- clean Si0.25Ge0.75(001)-2×1, band of the Si-Si stretch of SiH bonded to two Cl and Si (mixed with the motion of the slab's own bonds; symmetric Si-Cl stretch of Cl bonded to Si; one mode per cell) at the reacting site after the step SiH2Cl2(g) → SiHCl2* + H* (at the two atoms of one dimer (bare Si and bare Si)), computational cell 2.5 nm² in area: rev-vdW-DF2 (remark: the product may have lower forms) d_avg of the bonds involved in the stretching mode 2.327 Å
- diamond cubic Si, carbon at a substitutional site complexed with carbon at an interstitial site, charge 0, spin 1, about D2d symmetry, nucleus: Si with 4 Si at 2.34 to 2.36 Å, 3.95 Å from the atom with the most spin, mean of 4 alike: PBEsol on HSE06 geometries site spin magnetisation (Voronoi-cell integration) 0.002 electrons
- cyclo[CH2CH2CH2CHCH] adsorbed on Si-terminated TaSi2(10-12): optB88-vdW//rev-vdW-DF2 (remark: the same calculation in rev-vdW-DF2 missed its lab check on binding energies) harmonic ΔG_ads at 200 °C, 10 Pa 0.35 eV, harmonic ΔG_ads at 300 °C, 10 Pa 0.63 eV, harmonic ΔG_ads at 400 °C, 10 Pa 0.90 eV
- a-SiO₂ with a surface OH coverage of 4.1 per nm², H2O adsorbed on a full inhibitor layer of ethanol (bound by EtOH + OH* → C2H5O* + H2O; 3.4 per nm²), 1.45 nm² of surface per supercell: transition-state theory on HSE06-D3(BJ)//r2SCAN+rVV10 (remark: r2SCAN+rVV10 missed its lab check on layers' densities and losses; one patch of a glass that a learned potential made; the slab has a lower form) Arrhenius activation energy for molecular desorption (250 °C) 0.42 eV, log10[k_des,mol (s⁻¹)] at 150 °C 11.4, log10[k_des,mol (s⁻¹)] at 250 °C 12.4, log10[k_des,mol (s⁻¹)] at 350 °C 13.1
- Si0.5Ge0.5(100)-(2×1), with one Cl on each dimer atom, after replacing 6.5 Cl per nm² by F, reaction Cl(surface) + 1/2 F2(g) → F(surface) + 1/2 Cl2(g), 1.23 nm² cell: RPBE//r2SCAN+rVV10 (remark: r2SCAN+rVV10 missed its lab check on metals; a rebuilt layer, which a real surface needn't reach; one random arrangement of the alloy) cumulative average reaction energy up to this coverage, starting from zero -2.01 eV
- Co at the (10-13)[1-210] symmetric tilt grain boundary in hcp Ru, substituting for Ru, 1.5 solute atoms per nm²: LDA (remark: the functionals differ on the solute's moment) Co solute magnetic moment 0.00 Bohr magnetons
- CH2CHC adsorbed on Co/Si-terminated CoSi(100) precovered with 15.4 Si per nm², 1.17 nm² cell: rev-vdW-DF2 net QTAIM charge on the adsorbate -1.82 e, adsorption-induced work function shift Δφ -0.22 eV, highest-frequency harmonic mode of the adsorbate 3129 1/cm
- surface reaction Al(CH₃)₂Cl₂* + Ti(CH₃)Cl₂* → Ti(CH₃)₂Cl₂* + Al(CH₃)Cl₂* on the Al-terminated γ-TiAl(110) surface: r2SCAN+rVV10//rev-vdW-DF2 (remark: the same calculation in rev-vdW-DF2 missed its lab check; the energy of spin polarization is rev-vdW-DF2's; only an estimate, as no saddle converged; the slab's lower magnetic state isn't used) activation barrier from reactants adsorbed at infinite separation 0.74 eV
- Ge-Ge bond cleavage by HCl in the germanium cluster model Ge(GeH₃)(OH)₂-GeH₃ in water, 3 additional explicit water molecules, 1 M preassociated etchant, direct pathway without an adduct, not the lowest pathway found: PBE0-D3(BJ)/SMD//B3LYP-D4 (remark: this method missed its lab check; ωB97M-V's barriers for Ge and SiGe are far above those from measured etch rates) Δ‡G at 25 °C (greatest increase from the reactants or any preceding local minimum) 127.5 kJ mol⁻¹
- amorphous Al₂O₃ film on amorphous SiO₂, O atom (bonded to 2 Si at 1.60 to 1.61 Å with an angle of 150°; 2.4 Å from the defect's centre; 6.4 Å into the amorphous SiO2 from the interface) at an O vacancy (charge 0; 5.9 Å into the amorphous SiO2 from the interface) in a stack: PBEsol ΔSCF on HSE06 geometries (remark: atoms' shifts narrowly missed their lab check; one small model of the interface; includes this model's interface dipole) O 1s CLS vs. mean BE inside defect-free a-Al₂O₃ 0.44 eV, initial-state contribution to the O 1s core-level shift relative to the mean line position inside defect-free amorphous Al₂O₃ 0.04 eV, core-hole relaxation contribution to the O 1s chemical shift vs. the defect-free a-Al₂O₃ interior average 0.40 eV
- gas-phase ion-pair dissociation e⁻ + HfFCl → HfF⁺ + Cl⁻ + e⁻: CCSD(T)//ωB97X-D3(BJ) (remark: not checked against measurements; spin-contaminated) thermochemical threshold at 0 K 8.67 eV
- neutral Te atom interacting with a neutral Xe atom in vacuum, most stable electronic state found, E = 0 for the dissociated atoms: scalar-relativistic Hartree-Fock (remark: not checked against measurements) V(r = 0.8 Å) 819.5 eV, V(r = 0.9 Å) 527.9 eV, V(r = 1 Å) 343.5 eV, V(r = 1.1 Å) 229.5 eV, V(r = 1.2 Å) 157.8 eV, V(r = 1.3 Å) 110.9 eV
- amorphous HfO2 with 6.7 OH per nm², surface O atom (bonded to H and Hf, and to Al of the adsorbate; donating an H bond to O; 0.1 Å below the adsorbate-free surface's top heavy atom) beside the adsorbed product of the step O-H* + AlEt3 → O-AlEt2* + C2H6, coverage 0.84 per nm²: r2SCAN+rVV10 (remark: one small patch, and a learned potential made the glass; the product may have lower forms) O-H bond distance 0.99 Å, O-Hf bond distance 2.14 Å, O(surface)-Al(adsorbate) bond distance 1.85 Å, H-to-acceptor separation in the H bond donated to oxygen 1.83 Å
- Al(CH₃)F* → AlF* + CH₃* on Mo(111): optB88-vdW//rev-vdW-DF2 (remark: the same calculation in rev-vdW-DF2 missed its lab check) transition-state energy relative to the adsorbed reactant 0.45 eV
- amorphous InGaZnO4 of low density (4.75 g/cm³), 24 In atoms, defect-free, quenched sample 1: HSE06 on r2SCAN geometries (remark: such values missed their lab check, which had only other elements; a learned potential made the glass) ¹¹⁵In C_Q magnitude averaged over all sites 281 MHz, mean abs(C_Q) of ¹¹⁵In (18 sites, In–O CN = 5) 282 MHz, mean abs(C_Q) of ¹¹⁵In (4 sites, In–O CN = 6) 249 MHz
- near-interface N-Si2 dangling bond in the Si₃N₄/Si(001) system, at a depth of 4.1 Å in amorphous Si₃N₄ from interface 2: TASK (remark: one site in one model; shallow levels aren't counted) stable charge q for EV ≤ EF ≤ EC of Si -1 e